Relaxed structures from a DFT study of these cases:
- tricarbonyl(trimethylenemethane)ruthenium adsorbed on a full inhibitor layer of (tert-butyl)(dimethylamino)dimethylsilane (bound by SiMe2(tBu)(NMe2) → SiC8H20N* + ½ H2; 1.9 per nm²) on bare Ru(0001)
- the reaction Ru(tmm)(CO)3 → C7H5O3Ru* + H* (by C-H scission; Ru(tmm)(CO)3 = tricarbonyl(trimethylenemethane)ruthenium) at a full inhibitor layer of (tert-butyl)(dimethylamino)dimethylsilane (bound by SiMe2(tBu)(NMe2) → SiC8H20N* + ½ H2; 1.9 per nm²) on bare Ru(0001)
- the reaction Ru(tmm)(CO)3 → Ru(tmm)(CO)2* + CO* (Ru(tmm)(CO)3 = tricarbonyl(trimethylenemethane)ruthenium) at a full inhibitor layer of (tert-butyl)(dimethylamino)dimethylsilane (bound by SiMe2(tBu)(NMe2) → SiC8H20N* + ½ H2; 1.9 per nm²) on bare Ru(0001)
- the reaction Ru(tmm)(CO)3 → Ru(tmm)(CO)3* (between the inhibitors; Ru(tmm)(CO)3 = tricarbonyl(trimethylenemethane)ruthenium) at a full inhibitor layer of (tert-butyl)(dimethylamino)dimethylsilane (bound by SiMe2(tBu)(NMe2) → SiC8H20N* + ½ H2; 1.9 per nm²) on bare Ru(0001)
- tricarbonyl(trimethylenemethane)ruthenium adsorbed on a full inhibitor layer of (tert-butyl)(dimethylamino)dimethylsilane (bound by SiMe2(tBu)(NMe2) → SiC8H20N* + ½ H2; 1.9 per nm²), less one molecule per cell, on bare Ru(0001)
- the reaction Ru(tmm)(CO)3 → Ru(tmm)(CO)2* + CO* (Ru(tmm)(CO)3 = tricarbonyl(trimethylenemethane)ruthenium) at a full inhibitor layer of (tert-butyl)(dimethylamino)dimethylsilane (bound by SiMe2(tBu)(NMe2) → SiC8H20N* + ½ H2; 1.9 per nm²), less one molecule per cell, on bare Ru(0001)

They can include metastable forms and reference structures, such as a clean host or a free molecule. Learned potentials proposed many of the starting structures, and made any amorphous part.

A slab (C31H66N3O3Ru101Si3), relaxed in r2SCAN+rVV10 with the first 50 atoms held:
207
Lattice="13.485 0 0 -6.7425 11.6784 0 0 0 30" pbc="T T F"
Ru 0 1.557 6
Ru 2.697 1.557 6
Ru 5.394 1.557 6
Ru 8.091 1.557 6
Ru 10.788 1.557 6
Ru -1.349 3.893 6
Ru 1.348 3.893 6
Ru 4.045 3.893 6
Ru 6.742 3.893 6
Ru 9.439 3.893 6
Ru -2.697 6.229 6
Ru 0 6.229 6
Ru 2.697 6.229 6
Ru 5.394 6.229 6
Ru 8.091 6.229 6
Ru -4.046 8.564 6
Ru -1.349 8.564 6
Ru 1.348 8.564 6
Ru 4.045 8.564 6
Ru 6.742 8.564 6
Ru -5.394 10.9 6
Ru -2.697 10.9 6
Ru 0 10.9 6
Ru 2.697 10.9 6
Ru 5.394 10.9 6
Ru 1.348 0.779 8.126
Ru 4.045 0.779 8.126
Ru 6.742 0.779 8.126
Ru 9.439 0.779 8.126
Ru 12.136 0.779 8.126
Ru 0 3.114 8.126
Ru 2.697 3.114 8.126
Ru 5.394 3.114 8.126
Ru 8.091 3.114 8.126
Ru 10.788 3.114 8.126
Ru -1.349 5.45 8.126
Ru 1.348 5.45 8.126
Ru 4.045 5.45 8.126
Ru 6.742 5.45 8.126
Ru 9.439 5.45 8.126
Ru -2.697 7.786 8.126
Ru 0 7.786 8.126
Ru 2.697 7.786 8.126
Ru 5.394 7.786 8.126
Ru 8.091 7.786 8.126
Ru -4.046 10.121 8.126
Ru -1.349 10.121 8.126
Ru 1.348 10.121 8.126
Ru 4.045 10.121 8.126
Ru 6.742 10.121 8.126
Ru -0.004 1.553 10.25
Ru 2.698 1.567 10.243
Ru 5.4 1.565 10.231
Ru 8.09 1.564 10.25
Ru 1.341 3.883 10.245
Ru 4.043 3.898 10.237
Ru 2.704 6.215 10.234
Ru 1.335 8.565 10.231
Ru 4.062 8.579 10.231
Ru 6.726 8.568 10.235
Ru -0.007 10.898 10.248
Ru 2.697 10.907 10.246
Ru 10.783 1.559 10.251
Ru -1.348 3.885 10.252
Ru 6.753 3.892 10.263
Ru 9.434 3.889 10.261
Ru -2.703 6.218 10.255
Ru -0.004 6.225 10.254
Ru 8.095 6.211 10.254
Ru 5.388 6.251 10.273
Ru -4.05 8.572 10.255
Ru -1.343 8.561 10.25
Ru -5.394 10.904 10.258
Ru -2.682 10.884 10.256
Ru 5.397 10.885 10.26
Ru 2.647 7.767 12.245
Ru 1.34 0.832 12.325
Ru 4.071 0.776 12.276
Ru 6.74 0.778 12.26
Ru 9.461 0.762 12.282
Ru 12.1 0.778 12.304
Ru 2.721 3.074 12.332
Ru 5.38 3.129 12.259
Ru 10.8 3.089 12.274
Ru 1.361 5.446 12.281
Ru 4.054 5.438 12.274
Ru 6.724 5.443 12.3
Ru -1.348 5.462 12.282
Ru -2.675 7.773 12.282
Ru -0.031 7.788 12.287
Ru 8.122 7.76 12.281
Ru 1.31 10.144 12.292
Ru 0.006 3.114 12.385
Ru 8.091 3.077 12.386
Ru 9.44 5.425 12.356
Ru -3.975 10.136 12.375
Ru -1.358 10.112 12.376
Ru 4.028 10.161 12.386
Ru 5.375 7.785 12.501
Ru 6.736 10.131 12.48
C -5.537 11.058 13.749
C 6.763 8.542 13.921
C 3.807 8.649 13.889
H 0.942 10.344 14.226
C -2.323 10.648 14.229
H 5.873 5.136 14.34
H 1.567 5.926 14.271
O 2.793 8.021 14.3
H -3.388 10.297 14.334
C 2.906 2.506 14.416
O 7.82 8 14.358
H 4.378 0.058 14.453
H 6.677 1.189 14.522
H -0.627 5.321 14.514
C 9.366 5.46 14.5
H 9.117 1.042 14.579
H 2.728 1.455 14.668
H 12.085 1.745 14.705
H 5.884 2.77 14.697
N 7.992 2.844 14.677
N 0.041 3.299 14.677
H 9.152 6.498 14.744
H 0.335 7.626 14.677
H 3.902 2.769 14.792
H -1.882 4.079 14.757
H 3.194 5.495 14.83
Ru 5.28 9.45 14.811
H 10.355 5.265 14.904
H -2.328 7.497 14.879
O -5.313 11.214 14.932
C 6.738 2.173 15.025
H 10.055 2.498 14.965
C -0.876 4.386 15.042
C 9.102 1.996 15.137
C 2.128 5.37 15.054
H 0.221 1.259 15.224
C -0.51 2.063 15.265
Si 1.719 3.583 15.312
C 6.383 5.249 15.32
Si 8.098 4.514 15.411
C 0.912 10.288 15.376
H 6.426 6.321 15.516
H -3.729 8.288 15.608
C 0.353 7.985 15.736
C -2.662 8.096 15.736
H 1.931 10.042 15.67
H 0.667 11.305 15.683
N -0.044 9.359 15.841
Si -1.756 9.713 15.783
H 1.928 5.966 15.946
H 5.703 4.787 16.044
H 6.653 1.999 16.102
H -0.87 4.592 16.119
H 1.376 7.865 16.087
H 9.006 1.753 16.203
H -0.806 2.237 16.307
H -0.308 7.339 16.313
H 12.527 0.043 16.45
C 4.981 11.003 16.384
H 3.97 11.397 16.421
H -2.532 7.49 16.636
C 4.23 8.709 16.622
C 6.546 9.182 16.634
H 7.386 9.858 16.576
H 4.552 0.919 16.666
H 3.189 8.996 16.666
H 4.44 7.664 16.824
H 6.761 8.146 16.859
C 5.239 9.683 16.87
H -4.264 10.824 16.917
H 2.326 1.228 17.03
H 4.023 3.239 17.058
H -2.878 4.993 17.144
H 10.352 3.247 17.234
C 1.833 3.342 17.226
H 8.64 6.647 17.235
C 8.503 4.45 17.301
H 3.416 4.878 17.347
H 6.082 0.443 17.427
C 4.994 0.345 17.485
C -2.161 10.552 17.452
H 0.7 1.506 17.636
C 3.258 3.822 17.579
C 9.99 4.213 17.594
C 1.725 1.88 17.661
C -3.661 10.407 17.722
H 0.851 5.238 17.772
C 8.161 5.859 17.825
H 7.085 6.042 17.824
H -3.94 9.357 17.839
H 7.945 2.409 17.903
H 6.593 3.55 17.911
H -0.182 3.81 17.954
C 0.843 4.179 18.046
C 7.665 3.446 18.103
H 4.677 0.815 18.424
H -0.318 9.913 18.45
H -1.634 8.742 18.572
C -1.399 9.811 18.56
H 2.084 1.768 18.691
H 3.427 3.693 18.655
H 10.161 4.243 18.677
H -3.931 10.924 18.65
H 8.51 5.96 18.86
H 1.107 4.119 19.109
H 7.817 3.614 19.176
H -1.687 10.218 19.537

A slab (C24H60N3Ru100Si3), relaxed in r2SCAN+rVV10 with the first 50 atoms held:
190
Lattice="13.485 0 0 -6.7425 11.6784 0 0 0 27.5" pbc="T T F"
Ru 0 1.557 6
Ru 2.697 1.557 6
Ru 5.394 1.557 6
Ru 8.091 1.557 6
Ru 10.788 1.557 6
Ru -1.349 3.893 6
Ru 1.348 3.893 6
Ru 4.045 3.893 6
Ru 6.742 3.893 6
Ru 9.439 3.893 6
Ru -2.697 6.229 6
Ru 0 6.229 6
Ru 2.697 6.229 6
Ru 5.394 6.229 6
Ru 8.091 6.229 6
Ru -4.046 8.564 6
Ru -1.349 8.564 6
Ru 1.348 8.564 6
Ru 4.045 8.564 6
Ru 6.742 8.564 6
Ru -5.394 10.9 6
Ru -2.697 10.9 6
Ru 0 10.9 6
Ru 2.697 10.9 6
Ru 5.394 10.9 6
Ru 1.348 0.779 8.126
Ru 4.045 0.779 8.126
Ru 6.742 0.779 8.126
Ru 9.439 0.779 8.126
Ru 12.136 0.779 8.126
Ru 0 3.114 8.126
Ru 2.697 3.114 8.126
Ru 5.394 3.114 8.126
Ru 8.091 3.114 8.126
Ru 10.788 3.114 8.126
Ru -1.349 5.45 8.126
Ru 1.348 5.45 8.126
Ru 4.045 5.45 8.126
Ru 6.742 5.45 8.126
Ru 9.439 5.45 8.126
Ru -2.697 7.786 8.126
Ru 0 7.786 8.126
Ru 2.697 7.786 8.126
Ru 5.394 7.786 8.126
Ru 8.091 7.786 8.126
Ru -4.046 10.121 8.126
Ru -1.349 10.121 8.126
Ru 1.348 10.121 8.126
Ru 4.045 10.121 8.126
Ru 6.742 10.121 8.126
Ru 2.691 1.57 10.216
Ru 5.399 1.553 10.234
Ru 8.095 1.566 10.249
Ru 4.035 3.893 10.244
Ru 2.695 6.229 10.247
Ru 5.392 6.227 10.247
Ru 8.084 6.233 10.228
Ru 1.347 8.557 10.247
Ru 4.044 8.568 10.238
Ru -5.397 10.888 10.249
Ru -2.684 10.891 10.25
Ru -0.006 10.89 10.246
Ru 2.709 10.91 10.246
Ru -0.004 1.564 10.258
Ru 10.791 1.565 10.264
Ru -1.339 3.891 10.279
Ru 1.345 3.894 10.267
Ru 6.749 3.903 10.252
Ru 9.421 3.895 10.262
Ru -2.706 6.222 10.268
Ru 0.002 6.239 10.283
Ru -4.041 8.56 10.254
Ru -1.336 8.56 10.268
Ru 6.743 8.564 10.25
Ru 5.395 10.9 10.255
Ru 12.125 0.75 12.298
Ru 1.356 0.753 12.289
Ru 4.038 0.797 12.283
Ru 6.736 0.775 12.253
Ru 9.469 0.774 12.283
Ru 2.696 3.084 12.344
Ru 5.386 3.126 12.273
Ru 10.749 3.131 12.329
Ru 9.441 5.414 12.347
Ru -1.319 5.467 12.289
Ru 1.37 5.462 12.3
Ru 4.051 5.455 12.29
Ru 6.721 5.487 12.287
Ru 2.745 7.744 12.274
Ru -2.712 7.773 12.309
Ru 5.39 7.787 12.298
Ru 8.091 7.797 12.294
Ru -4.062 10.089 12.285
Ru 1.369 10.146 12.285
Ru 4.085 10.134 12.292
Ru 6.738 10.091 12.304
Ru 0.013 3.118 12.412
Ru 8.013 3.089 12.387
Ru 0.045 7.8 12.403
Ru -1.403 10.144 12.361
C 2.623 1.611 13.99
H 1.848 0.75 14.123
C 10.041 4.518 14.222
H 2.289 9.381 14.222
H 0.789 10.477 14.166
H 10.474 3.459 14.26
H 3.562 1.121 14.355
H 5.653 2.328 14.494
H -2.803 7.378 14.483
C -1.756 10.37 14.506
H 7.486 0.905 14.632
H -2.667 5.156 14.641
N 7.643 2.995 14.72
H 5.826 4.088 14.741
H 6.823 6.003 14.657
C 1.33 9.657 14.707
H -2.839 10.413 14.714
H -0.25 0.839 14.834
H 11.828 1.898 14.801
N 0.195 2.916 14.814
H 2.484 5.058 14.786
N 0.466 8.486 14.831
H -1.346 11.333 14.843
H 9.126 1.487 14.939
H 0.052 5.011 14.911
H 2.058 7.126 14.937
C 6.211 3.113 15.04
C 8.072 1.663 15.172
C -0.654 1.776 15.223
Si 1.921 2.699 15.322
H -1.4 4.145 15.402
Si 8.607 4.372 15.394
H 8.172 6.787 15.425
C -2.261 7.492 15.439
C -0.318 4.142 15.456
C 7.534 5.899 15.489
Si -1.128 8.959 15.511
H 3.8 4.25 15.597
C 2.714 4.365 15.598
H -1.71 6.567 15.611
C 1.229 7.471 15.564
H 1.612 10.112 15.665
H 0.601 6.62 15.816
H 6.018 2.96 16.11
H 7.898 1.524 16.245
H -3.033 7.57 16.207
H -4.555 11.444 16.176
H -0.742 1.704 16.312
H 6.957 5.953 16.416
H -0.035 4.214 16.515
H 1.653 7.882 16.49
H 4.2 1.415 16.612
H 2.423 4.813 16.553
H 0.608 0.157 16.849
H 11.047 3.099 16.878
C 1.679 0.307 16.978
C 2.069 1.791 17.021
H 9.779 1.907 17.147
H -0.027 11.305 17.108
C 9.096 4.005 17.236
H -2.553 10.883 17.242
H -2.827 5.532 17.274
C 3.566 1.872 17.379
C 10.134 2.895 17.437
C -1 9.365 17.396
H 3.898 2.902 17.525
H -3.195 9.276 17.568
H 1.077 10.028 17.648
H 9.064 6.156 17.716
C 0.06 10.417 17.742
H 7.417 2.717 17.848
C 9.728 5.292 17.792
C -2.364 9.955 17.778
H -4.78 11.506 17.922
H 0.21 2.401 18.027
H 7.083 4.444 18.011
C 7.863 3.684 18.095
H -1.534 7.36 18.101
H 0.206 7.66 18.09
C 1.292 2.474 18.155
H 3.749 1.33 18.314
H 1.55 3.531 18.256
C -0.767 8.121 18.264
H 10.41 2.843 18.498
H -0.064 10.744 18.782
H 9.97 5.152 18.852
H -2.387 10.177 18.852
H 1.536 1.989 19.109
H 8.158 3.637 19.151
H -0.81 8.4 19.325

A slab (C31H66N3O3Ru101Si3), relaxed in r2SCAN+rVV10 with the first 50 atoms held:
207
Lattice="13.485 0 0 -6.7425 11.6784 0 0 0 30" pbc="T T F"
Ru 0 1.557 6
Ru 2.697 1.557 6
Ru 5.394 1.557 6
Ru 8.091 1.557 6
Ru 10.788 1.557 6
Ru -1.349 3.893 6
Ru 1.348 3.893 6
Ru 4.045 3.893 6
Ru 6.742 3.893 6
Ru 9.439 3.893 6
Ru -2.697 6.229 6
Ru 0 6.229 6
Ru 2.697 6.229 6
Ru 5.394 6.229 6
Ru 8.091 6.229 6
Ru -4.046 8.564 6
Ru -1.349 8.564 6
Ru 1.348 8.564 6
Ru 4.045 8.564 6
Ru 6.742 8.564 6
Ru -5.394 10.9 6
Ru -2.697 10.9 6
Ru 0 10.9 6
Ru 2.697 10.9 6
Ru 5.394 10.9 6
Ru 1.348 0.779 8.126
Ru 4.045 0.779 8.126
Ru 6.742 0.779 8.126
Ru 9.439 0.779 8.126
Ru 12.136 0.779 8.126
Ru 0 3.114 8.126
Ru 2.697 3.114 8.126
Ru 5.394 3.114 8.126
Ru 8.091 3.114 8.126
Ru 10.788 3.114 8.126
Ru -1.349 5.45 8.126
Ru 1.348 5.45 8.126
Ru 4.045 5.45 8.126
Ru 6.742 5.45 8.126
Ru 9.439 5.45 8.126
Ru -2.697 7.786 8.126
Ru 0 7.786 8.126
Ru 2.697 7.786 8.126
Ru 5.394 7.786 8.126
Ru 8.091 7.786 8.126
Ru -4.046 10.121 8.126
Ru -1.349 10.121 8.126
Ru 1.348 10.121 8.126
Ru 4.045 10.121 8.126
Ru 6.742 10.121 8.126
Ru 5.394 1.565 10.249
Ru -1.341 3.895 10.247
Ru 0.002 6.224 10.241
Ru 8.095 6.228 10.231
Ru -1.346 8.556 10.235
Ru 1.352 8.559 10.249
Ru 4.057 8.574 10.218
Ru -2.696 10.888 10.243
Ru 2.705 10.907 10.247
Ru 5.388 10.901 10.249
Ru 0.012 1.565 10.267
Ru 2.687 1.558 10.274
Ru 8.084 1.567 10.271
Ru 10.784 1.552 10.255
Ru 1.346 3.889 10.262
Ru 4.055 3.896 10.259
Ru 6.748 3.891 10.264
Ru 9.426 3.895 10.268
Ru -2.71 6.225 10.261
Ru 2.696 6.229 10.254
Ru 5.385 6.246 10.258
Ru -4.047 8.564 10.251
Ru 6.735 8.566 10.259
Ru -5.389 10.92 10.262
Ru -0.017 10.889 10.253
Ru 4.056 0.75 12.303
Ru 6.74 0.748 12.277
Ru 9.45 0.776 12.304
Ru 12.126 0.762 12.294
Ru 2.72 3.143 12.309
Ru 5.381 3.13 12.288
Ru 10.788 3.101 12.27
Ru 4.032 5.436 12.277
Ru -1.34 5.482 12.267
Ru 1.364 5.478 12.275
Ru 6.735 5.483 12.314
Ru 9.463 5.456 12.339
Ru -2.69 7.807 12.291
Ru -0.002 7.776 12.285
Ru 2.701 7.77 12.329
Ru 8.087 7.814 12.272
Ru -4.084 10.083 12.285
Ru -1.379 10.145 12.346
Ru 1.326 10.138 12.284
Ru 6.787 10.108 12.3
Ru 1.345 0.783 12.389
Ru -0.001 3.138 12.37
Ru 8.078 3.114 12.389
Ru 5.397 7.799 12.369
Ru 4.045 10.15 12.415
H 4.052 11.654 13.453
C 4.043 8.652 13.818
H 6.044 5.711 14.088
H 2.997 8.104 14.073
H 1.183 10.356 14.169
C -1.52 11.228 14.207
H 3.032 3.863 14.297
H 6.145 0.137 14.413
H 4.37 0.263 14.391
H 5.722 3.543 14.427
H 0.257 7.587 14.402
H 11.3 3.107 14.461
H -0.885 5.238 14.499
C 9.719 5.452 14.46
C 1.365 0.732 14.567
H -2.311 7.902 14.608
N 7.8 3.129 14.677
N -0.091 3.273 14.655
H 8.478 1.132 14.759
H 6.132 1.841 14.771
H -2.843 4.995 14.814
H 0.861 5.158 14.774
H -3.735 6.496 14.782
H 0.535 0.098 14.894
H 2.275 0.203 14.879
H 12.125 1.59 14.864
H 5.957 10.293 14.853
C 6.385 2.871 15.001
C -0.094 4.692 15.039
C 6.739 5.798 14.975
C 4.798 8.482 15.049
C -1.367 2.666 15.056
H 6.971 6.858 15.072
H -3.694 8.861 15.178
C 8.611 2.073 15.306
H 9.666 2.328 15.263
C 2.82 3.399 15.284
Si 8.245 4.773 15.286
C 1.171 10.118 15.295
Si 1.277 2.357 15.439
C -2.678 8.542 15.425
H 3.688 2.787 15.54
C 0.317 7.892 15.488
C 5.804 9.42 15.487
H 2.153 9.678 15.492
Si -1.514 9.972 15.63
N 0.104 9.291 15.688
H 6.011 5.543 15.751
H 1.32 7.6 15.816
H 1.124 11.104 15.761
H 3.6 6.882 15.914
H 6.714 9.026 15.933
H 2.794 4.247 15.977
H -0.424 7.299 16.024
H -1.598 2.847 16.111
H 6.167 3.042 16.061
H -0.279 4.828 16.11
C 4.456 7.533 16.086
H -2.712 7.93 16.331
H 8.33 1.927 16.353
H 5.264 7.055 16.619
H 4.961 1.123 16.752
H -3.947 11.124 16.836
H 8.991 6.966 16.987
Ru 4.172 9.491 16.977
H -2.842 4.935 17.117
H 12.731 0.896 17.209
C 8.462 4.838 17.211
C 3.78 11.35 17.21
H 0.771 0.034 17.311
H 6.499 0.49 17.341
C 0.978 2.218 17.357
H 10.02 3.307 17.437
C -1.853 10.701 17.362
C 5.414 0.454 17.486
O 10.237 0.76 17.467
H 3.033 1.459 17.535
H 7.317 6.698 17.479
C 9.861 4.369 17.632
C 8.339 6.328 17.588
C -3.363 10.635 17.62
C 0.233 0.913 17.667
H -3.706 9.6 17.682
H -0.808 3.461 17.771
H 6.395 4.384 17.803
H 7.488 2.996 17.93
H 0.73 4.337 17.891
C 2.365 2.164 18.018
H 2.852 3.142 18.017
C 7.419 4.08 18.043
C 2.687 8.834 17.99
C 0.242 3.372 18.054
H -1.422 8.776 18.325
C 5.473 9.333 18.314
H -0.07 9.903 18.344
C -1.155 9.834 18.415
H 5.206 0.863 18.482
H 8.62 6.465 18.639
O 1.906 8.295 18.64
H -3.615 11.117 18.57
H 0.096 0.803 18.749
H 9.998 4.525 18.708
H 2.257 1.85 19.063
H 0.258 3.189 19.135
H 7.573 4.3 19.107
O 6.293 9.262 19.117
H -1.455 10.161 19.417

A slab (C31H66N3O3Ru101Si3), relaxed in r2SCAN+rVV10 with the first 50 atoms held:
207
Lattice="13.485 0 0 -6.7425 11.6784 0 0 0 30" pbc="T T F"
Ru 0 1.557 6
Ru 2.697 1.557 6
Ru 5.394 1.557 6
Ru 8.091 1.557 6
Ru 10.788 1.557 6
Ru -1.349 3.893 6
Ru 1.348 3.893 6
Ru 4.045 3.893 6
Ru 6.742 3.893 6
Ru 9.439 3.893 6
Ru -2.697 6.229 6
Ru 0 6.229 6
Ru 2.697 6.229 6
Ru 5.394 6.229 6
Ru 8.091 6.229 6
Ru -4.046 8.564 6
Ru -1.349 8.564 6
Ru 1.348 8.564 6
Ru 4.045 8.564 6
Ru 6.742 8.564 6
Ru -5.394 10.9 6
Ru -2.697 10.9 6
Ru 0 10.9 6
Ru 2.697 10.9 6
Ru 5.394 10.9 6
Ru 1.348 0.779 8.126
Ru 4.045 0.779 8.126
Ru 6.742 0.779 8.126
Ru 9.439 0.779 8.126
Ru 12.136 0.779 8.126
Ru 0 3.114 8.126
Ru 2.697 3.114 8.126
Ru 5.394 3.114 8.126
Ru 8.091 3.114 8.126
Ru 10.788 3.114 8.126
Ru -1.349 5.45 8.126
Ru 1.348 5.45 8.126
Ru 4.045 5.45 8.126
Ru 6.742 5.45 8.126
Ru 9.439 5.45 8.126
Ru -2.697 7.786 8.126
Ru 0 7.786 8.126
Ru 2.697 7.786 8.126
Ru 5.394 7.786 8.126
Ru 8.091 7.786 8.126
Ru -4.046 10.121 8.126
Ru -1.349 10.121 8.126
Ru 1.348 10.121 8.126
Ru 4.045 10.121 8.126
Ru 6.742 10.121 8.126
Ru 2.691 1.567 10.221
Ru 5.392 1.564 10.241
Ru 8.09 1.563 10.243
Ru 4.044 3.9 10.24
Ru 6.748 3.888 10.235
Ru 9.421 3.884 10.232
Ru 8.091 6.239 10.241
Ru 4.047 8.57 10.21
Ru -0.003 10.894 10.239
Ru 0.006 1.561 10.256
Ru 10.786 1.559 10.261
Ru -1.344 3.887 10.27
Ru 1.345 3.898 10.26
Ru -2.693 6.217 10.26
Ru 0.002 6.239 10.266
Ru 2.693 6.239 10.262
Ru 5.389 6.235 10.252
Ru -4.044 8.561 10.251
Ru -1.336 8.567 10.268
Ru 1.35 8.556 10.283
Ru 6.743 8.563 10.259
Ru -5.391 10.889 10.273
Ru -2.684 10.9 10.252
Ru 2.695 10.898 10.258
Ru 5.391 10.897 10.267
Ru 1.362 0.771 12.297
Ru 4.037 0.825 12.283
Ru 6.746 0.802 12.289
Ru 9.446 0.767 12.302
Ru 12.14 0.773 12.3
Ru 2.701 3.104 12.336
Ru 5.415 3.144 12.274
Ru 10.752 3.128 12.306
Ru -1.322 5.44 12.28
Ru 4.047 5.403 12.28
Ru 9.414 5.428 12.315
Ru 1.357 5.467 12.292
Ru 6.723 5.47 12.274
Ru -2.707 7.741 12.281
Ru 2.72 7.753 12.341
Ru 8.102 7.773 12.287
Ru -4.015 10.102 12.325
Ru -1.415 10.129 12.322
Ru 1.31 10.141 12.297
Ru 6.776 10.111 12.323
Ru 0.004 3.112 12.385
Ru 8.096 3.133 12.367
Ru 5.448 7.748 12.357
Ru -0.002 7.804 12.412
Ru 4.042 10.165 12.391
H 4.043 11.657 13.427
C 4.159 8.682 13.776
C 2.567 1.718 14.021
C 9.118 3.883 14.131
H 6.889 0.694 14.204
H 1.803 0.852 14.157
H 3.239 8.073 14.156
H 9.291 5.001 14.29
C -2.391 10.106 14.277
H 0.467 10.403 14.271
H 3.503 1.268 14.422
H 10.095 3.394 14.392
H -2.279 6.572 14.358
H -3.511 9.948 14.355
H 6.332 10.341 14.456
N 0.08 3.004 14.706
H 2.332 5.227 14.652
C 5.272 8.401 14.676
H 1.892 9.368 14.684
H -2.229 11.102 14.709
H 11.731 1.96 14.764
H 5.636 3.656 14.754
H -0.004 5.095 14.759
H -0.327 0.927 14.887
H -1.566 4.294 14.891
N -0.001 8.426 14.857
C 6.344 9.352 14.95
C 0.858 9.611 14.939
H 6.361 5.224 14.962
H 9.183 0.383 15.08
H -3.687 7.342 15.095
H 5.763 1.722 15.16
C -0.75 1.885 15.195
C -0.521 4.249 15.205
H 1.5 6.992 15.153
C -2.615 7.17 15.221
H 7.326 8.947 15.172
C 6.645 1.095 15.25
Si 1.804 2.866 15.282
C 6.289 4.232 15.418
Si -1.694 8.776 15.387
H 3.633 4.451 15.515
C 2.547 4.559 15.492
Si 7.98 3.48 15.606
H 4.402 6.682 15.693
C 0.64 7.394 15.689
C 5.234 7.381 15.701
H 6.398 0.194 15.809
N 7.752 1.772 15.797
H -0.056 6.59 15.905
C 8.9 0.916 16.005
H 6.186 6.942 15.968
H 0.88 10.033 15.952
H -2.482 6.552 16.112
H 2.378 0.058 16.287
H 9.76 1.502 16.323
H -0.838 1.908 16.283
H -0.483 4.316 16.303
H 5.792 4.341 16.388
H 2.229 5.035 16.426
H 10.687 4.605 16.599
H 8.542 6.207 16.554
H 0.985 7.809 16.637
H 4.142 1.959 16.684
Ru 4.962 9.307 16.684
H 8.706 0.167 16.783
H 0.701 0.276 16.79
H -4.024 9.641 16.766
C 1.731 0.555 17.016
C 1.963 2.068 17.027
H -2 11.382 17.073
C 4.792 11.129 17.238
C 8.676 4.131 17.276
C -1.911 9.203 17.262
C 3.43 2.309 17.438
H 10.574 3.024 17.373
C 10.198 4.049 17.398
C 8.261 5.603 17.423
H -3.761 8.034 17.446
C -3.432 9.071 17.487
H 3.636 3.363 17.628
H 7.185 5.709 17.569
H -0.422 10.777 17.614
C 3.417 8.818 17.687
C -1.502 10.619 17.674
O 11.488 0.47 17.78
C 6.283 8.884 17.941
H 1.971 0.134 18
H 0.016 2.504 17.962
H -1.405 7.173 17.957
C 1.077 2.719 18.099
H 1.204 3.805 18.136
C -1.224 8.219 18.219
H 8.747 6.044 18.301
H -0.147 8.376 18.275
H 3.643 1.758 18.361
H 8.383 2.3 18.44
H 6.948 3.323 18.36
C 8.04 3.336 18.424
H 10.522 4.486 18.352
O 2.549 8.505 18.378
H -3.686 9.45 18.483
H -1.791 10.792 18.717
O 7.042 8.61 18.761
H 1.354 2.329 19.085
H -1.624 8.368 19.229
H 8.309 3.796 19.383
